| formula | symmetry | case | method | result |
|---|---|---|---|---|
| Cs3Np3SnSe8 | R-3m | 119Sn Mössbauer spectrum | r2SCAN+rVV10 | Sn IS vs. CaSnO₃ or SnO₂ 2.77 mm/s; quadrupole splitting ΔEQ of Sn 0.09 mm/s; electric field gradient Vzz at Sn -1.05 ×10²¹ V/m²; asymmetry parameter η of the Sn EFG tensor 0.00 |
| A15 Nb₃Sn | - | 119Sn Mössbauer spectrum | DFT (r2SCAN) | Sn IS vs. CaSnO₃ or SnO₂ 1.39 mm/s; quadrupole splitting ΔEQ of Sn 0.00 mm/s |
| Ir3 La6 Sn1 | P2₁/m | 119Sn Mössbauer spectrum | DFT (r2SCAN) | Sn IS vs. CaSnO₃ or SnO₂ 1.97 mm/s; quadrupole splitting ΔEQ of Sn -0.32 mm/s; electric field gradient Vzz at Sn 3.80 ×10²¹ V/m²; asymmetry parameter η of the Sn EFG tensor 0.38 |
| Ni2NbSn | P63/mmc | 119Sn Mössbauer spectrum | DFT (r2SCAN) | Sn IS vs. CaSnO₃ or SnO₂ 1.34 mm/s; quadrupole splitting ΔEQ of Sn -1.07 mm/s; electric field gradient Vzz at Sn 12.9 ×10²¹ V/m²; asymmetry parameter η of the Sn EFG tensor 0.00 |
| ScCu4Sn | F-43m | 119Sn Mössbauer spectrum | DFT (r2SCAN) | Sn IS vs. CaSnO₃ or SnO₂ 1.51 mm/s; quadrupole splitting ΔEQ of Sn 0.00 mm/s |
| Au9 La1 Sn2 | R-3m | 119Sn Mössbauer spectrum | DFT (r2SCAN) | Sn IS vs. CaSnO₃ or SnO₂ 2.93 mm/s; quadrupole splitting ΔEQ of Sn 0.23 mm/s; electric field gradient Vzz at Sn -2.73 ×10²¹ V/m²; asymmetry parameter η of the Sn EFG tensor 0.00 |
| ordered IrSn₀.₂₅Si₀.₇₅ | Pm | 119Sn Mössbauer spectrum | DFT (r2SCAN) | Sn IS vs. CaSnO₃ or SnO₂ 1.51 mm/s; quadrupole splitting ΔEQ of Sn 1.02 mm/s; electric field gradient Vzz at Sn -12.1 ×10²¹ V/m²; asymmetry parameter η of the Sn EFG tensor 0.35 |
| Cl1 La5 Sn3 | P6₃/mcm | 119Sn Mössbauer spectrum | DFT (r2SCAN) | Sn IS vs. CaSnO₃ or SnO₂ 1.87 mm/s; quadrupole splitting ΔEQ of Sn -0.75 mm/s; electric field gradient Vzz at Sn 9.02 ×10²¹ V/m²; asymmetry parameter η of the Sn EFG tensor 0.12 |
| Au4 In2 Sb1 Sn1 | Fmmm | 119Sn Mössbauer spectrum | DFT (r2SCAN) | Sn IS vs. CaSnO₃ or SnO₂ 2.33 mm/s; quadrupole splitting ΔEQ of Sn -0.48 mm/s; electric field gradient Vzz at Sn 5.56 ×10²¹ V/m²; asymmetry parameter η of the Sn EFG tensor 0.55 |
| Nb1 Ni9 Sn2 | P4/mmm | 119Sn Mössbauer spectrum | DFT (r2SCAN) | Sn IS vs. CaSnO₃ or SnO₂ 1.36 mm/s; quadrupole splitting ΔEQ of Sn -0.09 mm/s; electric field gradient Vzz at Sn 1.09 ×10²¹ V/m²; asymmetry parameter η of the Sn EFG tensor 0.00 |
| ScInSnI6 | P312 | 119Sn Mössbauer spectrum | r2SCAN+rVV10 | Sn IS vs. CaSnO₃ or SnO₂ 3.98 mm/s; quadrupole splitting ΔEQ of Sn -0.03 mm/s; electric field gradient Vzz at Sn 0.33 ×10²¹ V/m²; asymmetry parameter η of the Sn EFG tensor 0.00 |
| La2SnBi | Cmcm | 119Sn Mössbauer spectrum | r2SCAN+rVV10 | Sn IS vs. CaSnO₃ or SnO₂ 2.00 mm/s; quadrupole splitting ΔEQ of Sn 1.51 mm/s; electric field gradient Vzz at Sn -18.2 ×10²¹ V/m²; asymmetry parameter η of the Sn EFG tensor 0.08 |
| Cl6 Sn1 V1 | P-31c | 119Sn Mössbauer spectrum | r2SCAN+rVV10 | Sn IS vs. CaSnO₃ or SnO₂ 1.13 mm/s; quadrupole splitting ΔEQ of Sn -0.10 mm/s; electric field gradient Vzz at Sn 1.25 ×10²¹ V/m²; asymmetry parameter η of the Sn EFG tensor 0.15 |
| In2 La3 Pd2 Rh1 Sn1 | Amm2 | 119Sn Mössbauer spectrum | DFT (r2SCAN) | Sn IS vs. CaSnO₃ or SnO₂ 1.77 mm/s; quadrupole splitting ΔEQ of Sn 0.96 mm/s; electric field gradient Vzz at Sn -10.5 ×10²¹ V/m²; asymmetry parameter η of the Sn EFG tensor 0.82 |
| KCrSn2Cl8 | P-1 | 119Sn Mössbauer spectrum | r2SCAN+rVV10 | Sn IS vs. CaSnO₃ or SnO₂ 4.01 mm/s; quadrupole splitting ΔEQ of Sn 0.74 mm/s; electric field gradient Vzz at Sn -8.89 ×10²¹ V/m²; asymmetry parameter η of the Sn EFG tensor 0.24 |
| Mn1 Rh1 Sn4 | I422 | 119Sn Mössbauer spectrum | DFT (r2SCAN) | Sn IS vs. CaSnO₃ or SnO₂ 2.19 mm/s; quadrupole splitting ΔEQ of Sn 0.82 mm/s; electric field gradient Vzz at Sn -9.79 ×10²¹ V/m²; asymmetry parameter η of the Sn EFG tensor 0.26 |
| LiSrSnN | I4mm | 119Sn Mössbauer spectrum | DFT (r2SCAN) | Sn IS vs. CaSnO₃ or SnO₂ 2.10 mm/s; quadrupole splitting ΔEQ of Sn 1.33 mm/s; electric field gradient Vzz at Sn -16.1 ×10²¹ V/m²; asymmetry parameter η of the Sn EFG tensor 0.00 |
| Al1 Br1 Cl4 Sn1 | C2/m | 119Sn Mössbauer spectrum | r2SCAN+rVV10 | Sn IS vs. CaSnO₃ or SnO₂ 4.08 mm/s; quadrupole splitting ΔEQ of Sn 1.21 mm/s; electric field gradient Vzz at Sn -13.2 ×10²¹ V/m²; asymmetry parameter η of the Sn EFG tensor 0.81 |
| Ag1 Al1 Sn2 Sr1 | I-4m2 | 119Sn Mössbauer spectrum | DFT (r2SCAN) | Sn IS vs. CaSnO₃ or SnO₂ 1.85 mm/s; quadrupole splitting ΔEQ of Sn -1.02 mm/s; electric field gradient Vzz at Sn 10.9 ×10²¹ V/m²; asymmetry parameter η of the Sn EFG tensor 0.89 |
| Mg3 Pd4 Sn1 | I4/mmm | 119Sn Mössbauer spectrum | DFT (r2SCAN) | Sn IS vs. CaSnO₃ or SnO₂ 1.41 mm/s; quadrupole splitting ΔEQ of Sn -0.06 mm/s |
| Pd2 Sn1 Y2 | Immm | 119Sn Mössbauer spectrum | DFT (r2SCAN) | Sn IS vs. CaSnO₃ or SnO₂ 1.56 mm/s; quadrupole splitting ΔEQ of Sn 0.17 mm/s; electric field gradient Vzz at Sn -1.85 ×10²¹ V/m²; asymmetry parameter η of the Sn EFG tensor 0.84 |
| H8 O8 Sn1 Sr2 | P2₁/c | 119Sn Mössbauer spectrum | r2SCAN+rVV10 | Sn IS vs. CaSnO₃ or SnO₂ 0.10 mm/s; quadrupole splitting ΔEQ of Sn -0.53 mm/s; electric field gradient Vzz at Sn 6.22 ×10²¹ V/m²; asymmetry parameter η of the Sn EFG tensor 0.42 |
| As1 Au1 Sn1 Te3 | P2₁/m | 119Sn Mössbauer spectrum | r2SCAN+rVV10 | Sn IS vs. CaSnO₃ or SnO₂ 3.50 mm/s; quadrupole splitting ΔEQ of Sn -0.63 mm/s; electric field gradient Vzz at Sn 7.27 ×10²¹ V/m²; asymmetry parameter η of the Sn EFG tensor 0.50 |
| Ge1 O6 Sn1 V1 | P4₂nm | 119Sn Mössbauer spectrum | DFT (r2SCAN) | Sn IS vs. CaSnO₃ or SnO₂ 0.12 mm/s; quadrupole splitting ΔEQ of Sn -0.49 mm/s; electric field gradient Vzz at Sn 5.88 ×10²¹ V/m²; asymmetry parameter η of the Sn EFG tensor 0.04 |